We ran r²SCAN+rVV10 on CuNpO$_{2}$(TeO$_{3}$)$_{2}$ in P-1 and found that its formation energy is -1.7 eV atom⁻¹.
When Mo$_{12}$P$_{7}$ in P-6 is calculated with r2SCAN, the formation energy is -0.4 eV atom⁻¹.
When BaScTe$_{2}$F in P4/mmm is calculated with r²SCAN+rVV10, the formation energy is -2.4 eV atom⁻¹.
When Zr3C in Immm is calculated with r2SCAN, the formation energy is -0.5 eV atom⁻¹.
When PdGa$_{2}$ in Fm-3m is calculated with r2SCAN, the formation energy is -0.4 eV atom⁻¹.
When Zr$_{2}$Mo$_{3}$Co in P6$_{3}$/mmc is calculated with r2SCAN, the formation energy is -0.1 eV atom⁻¹.
We ran r²SCAN+U on breathing pyrochlore LiInCr$_{4}$O$_{8}$ and found that its formation energy is -2.3 eV atom⁻¹.
When LaPd$_{2}$Sn$_{2}$ in P2$_{1}$/m is calculated with r2SCAN, the formation energy is -0.9 eV atom⁻¹.
When K$_{3}$La$_{2}$BiS$_{6}$ in C2/m is calculated with r²SCAN+rVV10, the formation energy is -1.8 eV atom⁻¹.
When potassium copper phosphate in Pbca is calculated with r²SCAN+U, the formation energy is -2.1 eV atom⁻¹.
We ran r2SCAN on FeNi$_{4}$Pd in C2/m and found that its formation energy is 0.0 eV atom⁻¹.
We ran r2SCAN on CoNi$_{3}$Rh in C2/c and found that its formation energy is 0.0 eV atom⁻¹.